HSE03 run on La2PtSi2 (C2/m), (010) surface, 4.3 Å film (remark: doubtful: it includes the strain energy of another functional's geometry) finished: surface energy per unit area = 1.21 J/m2
PET-MAD-S 1.6 (machine-learned potential) run on LiCaSb (Pnma), (001) surface, 8.2 Å film finished: surface energy per unit area = 0.77 J/m2
SevenNet-l3i5 (machine-learned potential) run on CsHgFCl₂(010) surface (P2₁/m, #11), t_film = 9.0 Å (remark: doubtful: the cells may differ in a second way, such as a distortion that only some of them made, so their differences needn't come from the stated change) finished: surface energy per unit area = 0.06 J/m2
HSE06 run on WMoCr intermetallic (P4/nmm, #129), (100) slab, t_film = 6.1 Å (remark: doubtful: it includes the strain energy of another functional's geometry) finished: surface energy per unit area = 3.81 J/m2
PBEsol run on Fe₃Co₅ intermetallic (P3m1, #156), (112̄0) slab, t_film = 3.7 Å finished: surface energy per unit area = 2.82 J/m2
EAM (force field) run on AgAl₇ intermetallic (R3̄m, #166), (112̄0) slab, t_film = 7.2 Å finished: surface energy per unit area = 1.06 J/m2
PBEsol run on Pb3SnO6 (R-3), (11-20) surface, 5.9 Å film finished: surface energy per unit area = 0.55 J/m2
HSE06 run on IrCo₂Pt intermetallic (R3̄m, #166), (112̄0) slab, t_film = 6.6 Å (remark: doubtful: it includes the strain energy of another functional's geometry) finished: surface energy per unit area = 2.07 J/m2
PET-OMat-S (machine-learned potential) run on Zr₂Pd₂Au intermetallic (Cmcm, #63), (001) slab, t_film = 9.7 Å finished: surface energy per unit area = 1.33 J/m2
PBEsol run on LiCl2 (P-1), (100) surface, 14.0 Å film finished: surface energy per unit area = 0.13 J/m2
HSE06 run on V₈Mo intermetallic (I4/mmm, #139), (100) slab, t_film = 13.4 Å (remark: doubtful: it includes the strain energy of another functional's geometry) finished: surface energy per unit area = 2.64 J/m2
r2SCAN+SOC run on PdAu₄In intermetallic (C2/m, #12), (100) slab, t_film = 4.3 Å (remark: doubtful: it includes the strain energy of another functional's geometry) finished: surface energy per unit area = 1.12 J/m2
PBEsol run on CaYRhGa intermetallic (Amm2, #38), (010) slab, t_film = 4.0 Å finished: surface energy per unit area = 1.00 J/m2
r²SCAN run on Fe₅Rh intermetallic (C2/m, #12), (100) slab, t_film = 17.2 Å finished: surface energy per unit area = 2.49 J/m2
r²SCAN run on BeZn₂SeTe₂(112̄0) surface (P3m1, #156), t_film = 10.2 Å finished: surface energy per unit area = 0.33 J/m2
HISS run on SrNbO3 (Pnma), (100) surface, 8.5 Å film (remark: doubtful: it includes the strain energy of another functional's geometry) finished: surface energy per unit area = 1.38 J/m2
HSE03 run on Mg2Pd3Sn (P-3m1), (11-20) surface, 11.3 Å film (remark: doubtful: it includes the strain energy of another functional's geometry) finished: surface energy per unit area = 1.02 J/m2
r²SCAN run on Ra2PdO3 (Immm), (010) surface, 8.2 Å film finished: surface energy per unit area = 0.87 J/m2
PET-OMat-S (machine-learned potential) run on strontium sulfide (SrS₃) (Aea2, #41), (100) slab, t_film = 16.9 Å finished: surface energy per unit area = 0.25 J/m2
PET-OMat-S (machine-learned potential) run on BaAu2ZnIn (I-4m2), (100) surface, 6.7 Å film finished: surface energy per unit area = 0.57 J/m2
MACE-MPA-0 (machine-learned potential) run on NdZnAsO (P4/nmm), (100) surface, 4.0 Å film finished: surface energy per unit area = 0.77 J/m2
HSE06 run on Sc₃Pt₄In intermetallic (R3̄m, #166), (101̄0) slab, t_film = 4.0 Å (remark: doubtful: it includes the strain energy of another functional's geometry) finished: surface energy per unit area = 1.47 J/m2
BLYP run on PdAuIn₂ intermetallic (P3̄m1, #164), (101̄0) slab, t_film = 10.9 Å (remark: doubtful: it includes the strain energy of another functional's geometry) finished: surface energy per unit area = 0.50 J/m2
r²SCAN run on Ru₃CuAl₂ intermetallic (P3̄m1, #164), (101̄0) slab, t_film = 10.9 Å finished: surface energy per unit area = 2.44 J/m2